Calculated properties

According to r2SCAN, Pt2Sn3Te3 [No. 148] has a top edge of the filled d states of -2.42 eV.
At the r²SCAN+rVV10 level, SrPtAl3 [I4mm] shows a top edge of the filled d states of -2.23 eV.
According to r²SCAN+rVV10, PtCuAl3 [No. 156] has a top edge of the filled d states of -3.04 eV.